{"compound": "tetragonal SrTiO3", "system": "Sr vacancy defect, charge -1, spin 1/2, about C1 symmetry, nucleus: Sr with 12 O at 2.55 to 3.03 Å, 3.03 Å from the atom with the most spin", "method": "PBEsol on HSE06 geometries", "remark": "this charge is never the stable one; some of the distortion may be the host's own", "CQ(⁸⁷Sr) [MHz]": 7.90, "local spin population from Voronoi analysis [electrons]": -0.002}